Ti3GeC2 in P63/mmc was studied in DFT-r2SCAN, where its 2p orbital population per C atom (occupied states) equals 3.4 and its occupied C 2p band center relative to the Fermi level equals -3.56 eV.

NiCl2·4H2O in P21/c was studied in r2SCAN+U+rVV10, where its 3p orbital population per Cl atom (occupied states) equals 5.6 and its occupied Cl 3p band center relative to the valence band maximum equals -0.95 eV.

ScMgSn3 in Pbcm was studied in DFT-r2SCAN, where its 3d orbital population per Sc atom (occupied states) equals 2.0, its occupied Sc 3d band center relative to the Fermi level equals -1.64 eV, its 5s orbital population per Sn atom (occupied states) equals 1.6, its occupied Sn 5s band center relative to the Fermi level equals -7.23 eV, its 5p orbital population per Sn atom (occupied states) equals 2.9 and its occupied Sn 5p band center relative to the Fermi level equals -2.88 eV.

Sc2Ni3PtSi4 in P-4m2 was studied in DFT-r2SCAN, where its 3p orbital population per Si atom (occupied states) equals 3.1 and its occupied Si 3p band center relative to the Fermi level equals -4.22 eV.

ScCuGa2 in Cmcm was studied in DFT-r2SCAN, where its 4p orbital population per Ga atom (occupied states) equals 2.5 and its occupied Ga 4p band center relative to the Fermi level equals -3.43 eV.

Sr3Y3ScTe8 in R-3m was studied in r2SCAN+rVV10, where its 4d orbital population per Y atom (occupied states) equals 2.0, its 3d orbital population per Sc atom (occupied states) equals 1.7, its occupied Sc 3d band center relative to the Fermi level equals -3.10 eV, its 5s orbital population per Te atom (occupied states) equals 1.7, its occupied Te 5s band center relative to the Fermi level equals -12.16 eV and its 5p orbital population per Te atom (occupied states) equals 4.9.

Within DFT-r2SCAN, Nb6WMo5 in Immm is found to have a 4d orbital population per Nb atom (occupied states) of 4.2, an occupied Nb 4d band center relative to the Fermi level of -2.11 eV, a 5d orbital population per W atom (occupied states) of 4.9, an occupied W 5d band center relative to the Fermi level of -2.04 eV, a 4d orbital population per Mo atom (occupied states) of 5.2 and an occupied Mo 4d band center relative to the Fermi level of -2.00 eV.

Within r2SCAN+rVV10, CuInGa4Te8 in P-42m is found to have a 3d orbital population per Cu atom (occupied states) of 9.8, an occupied Cu 3d band center relative to the valence band maximum of -1.97 eV, a 5s orbital population per In atom (occupied states) of 1.1, an occupied In 5s band center relative to the valence band maximum of -6.60 eV, a 5p orbital population per In atom (occupied states) of 1.8 and a 4s orbital population per Ga atom (occupied states) of 1.2.

Within DFT-r2SCAN, Th6Mn23-type Lu6Fe23 is found to have a 5d orbital population per Lu atom (occupied states) of 2.4, an occupied Lu 5d band center relative to the Fermi level of -2.03 eV, a 4f orbital population per Lu atom (occupied states) of 14, an occupied Lu 4f band center relative to the Fermi level of -4.17 eV, a 3d orbital population per Fe atom (occupied states) of 6.7 and an occupied Fe 3d band center relative to the Fermi level of -2.39 eV.

osmium in P63/mmc was studied in DFT-r2SCAN, where its 5d orbital population per Os atom (occupied states) equals 6.8 and its occupied Os 5d band center relative to the Fermi level equals -3.95 eV.

Within DFT-r2SCAN, La2Mg4PdPt in Amm2 is found to have a 5d orbital population per La atom (occupied states) of 2.6, an occupied La 5d band center relative to the Fermi level of -1.92 eV, a 4f orbital population per La atom (occupied states) of 0.2, an occupied La 4f band center relative to the Fermi level of -1.63 eV, a 4d orbital population per Pd atom (occupied states) of 9.5 and an occupied Pd 4d band center relative to the Fermi level of -3.37 eV.

Within DFT-r2SCAN, YbNi5Si3 in Pnma is found to have a 3p orbital population per Si atom (occupied states) of 3.0 and an occupied Si 3p band center relative to the Fermi level of -4.15 eV.

ThCd3 in P63/mmc was studied in DFT-r2SCAN, where its 6d orbital population per Th atom (occupied states) equals 3.9, its occupied Th 6d band center relative to the Fermi level equals -1.66 eV, its 5f orbital population per Th atom (occupied states) equals 0.4, its occupied Th 5f band center relative to the Fermi level equals -1.16 eV, its 4d orbital population per Cd atom (occupied states) equals 9.9 and its occupied Cd 4d band center relative to the Fermi level equals -9.03 eV.

NiPt2In4 in R-3m was studied in DFT-r2SCAN, where its 5p orbital population per In atom (occupied states) equals 1.9 and its occupied In 5p band center relative to the Fermi level equals -3.51 eV.

Mg3NbRh4 in I4/mmm was studied in DFT-r2SCAN, where its 4d orbital population per Nb atom (occupied states) equals 4.1, its occupied Nb 4d band center relative to the Fermi level equals -3.28 eV, its 4d orbital population per Rh atom (occupied states) equals 8.6 and its occupied Rh 4d band center relative to the Fermi level equals -2.55 eV.

Within DFT-r2SCAN, Cu2AgZn2 in C2/m is found to have a 3d orbital population per Cu atom (occupied states) of 9.8, an occupied Cu 3d band center relative to the Fermi level of -3.07 eV, a 4d orbital population per Ag atom (occupied states) of 9.8, an occupied Ag 4d band center relative to the Fermi level of -5.56 eV, a 3d orbital population per Zn atom (occupied states) of 10 and an occupied Zn 3d band center relative to the Fermi level of -7.76 eV.

Within r2SCAN+U, CaNiNpO6 in C2/c is found to have a 3d orbital population per Ni atom (occupied states) of 8.0, an occupied Ni 3d band center relative to the valence band maximum of -3.39 eV, a 6d orbital population per Np atom (occupied states) of 1.7, an occupied Np 6d band center relative to the valence band maximum of -3.90 eV, a 5f orbital population per Np atom (occupied states) of 3.5 and an occupied Np 5f band center relative to the valence band maximum of -2.23 eV.

Ca2Bi2O5 in P21/c was studied in DFT-r2SCAN, where its 6s orbital population per Bi atom (occupied states) equals 1.6, its occupied Bi 6s band center relative to the valence band maximum equals -8.58 eV, its 6p orbital population per Bi atom (occupied states) equals 1.6, its occupied Bi 6p band center relative to the valence band maximum equals -3.71 eV, its 2p orbital population per O atom (occupied states) equals 5.1 and its occupied O 2p band center relative to the valence band maximum equals -2.40 eV.

Within DFT-r2SCAN, RhIrGe2 in P21/m is found to have a 4p orbital population per Ge atom (occupied states) of 2.6 and an occupied Ge 4p band center relative to the Fermi level of -3.98 eV.

Within DFT-r2SCAN, Ti2PdP2 in P63/mmc is found to have a 3d orbital population per Ti atom (occupied states) of 3.0, an occupied Ti 3d band center relative to the Fermi level of -2.33 eV, a 4d orbital population per Pd atom (occupied states) of 9.0, an occupied Pd 4d band center relative to the Fermi level of -4.91 eV, a 3p orbital population per P atom (occupied states) of 3.9 and an occupied P 3p band center relative to the Fermi level of -4.43 eV.

Cs2TlPu3O12 in C2/m was studied in r2SCAN+U, where its 5p orbital population per Cs atom (occupied states) equals 5.9, its occupied Cs 5p band center relative to the valence band maximum equals -7.04 eV, its 6s orbital population per Tl atom (occupied states) equals 0.9, its occupied Tl 6s band center relative to the valence band maximum equals -5.19 eV, its 6p orbital population per Tl atom (occupied states) equals 0.6 and its occupied Tl 6p band center relative to the valence band maximum equals -3.40 eV.

K3Tl2NpS6 in C2/m was studied in r2SCAN+rVV10, where its 5f orbital population per Np atom (occupied states) equals 3.9, its occupied Np 5f band center relative to the Fermi level equals -1.38 eV, its 3p orbital population per S atom (occupied states) equals 4.7 and its occupied S 3p band center relative to the Fermi level equals -2.57 eV.

Within DFT-r2SCAN, Ti3N2 in P-3m1 is found to have a 3d orbital population per Ti atom (occupied states) of 2.6, an occupied Ti 3d band center relative to the Fermi level of -2.74 eV, a 2p orbital population per N atom (occupied states) of 4.2 and an occupied N 2p band center relative to the Fermi level of -5.61 eV.

Pa2SeCl8 in C2/m was studied in r2SCAN+rVV10, where its 6d orbital population per Pa atom (occupied states) equals 2.5, its 5f orbital population per Pa atom (occupied states) equals 1.6, its occupied Pa 5f band center relative to the valence band maximum equals -1.76 eV, its 4p orbital population per Se atom (occupied states) equals 4.3, its occupied Se 4p band center relative to the valence band maximum equals -0.62 eV and its 3p orbital population per Cl atom (occupied states) equals 5.2.